Computed values

Within r2SCAN+U+rVV10, FeBi2O5 (No. 2) is found to have a total magnetic moment per atom of 0.00 μB/atom.
Within r²SCAN, TaTi2N2 (No. 2) is found to have a density of 8.83 g/cc, an energy above the convex hull of competing phases of 8 meV per atom, a cohesive energy of 6.94 eV per atom and a DOS(E_F) of 0.36 per eV per atom.
Co2La2S5 (No. 6) was studied in r2SCAN+rVV10, where its total magnetic moment per atom equals 0.00 μB/atom.
PdFe4Mn3 (No. 69) was studied in r²SCAN, where its shear modulus G equals 65 GPa and its Young's modulus equals 168 GPa.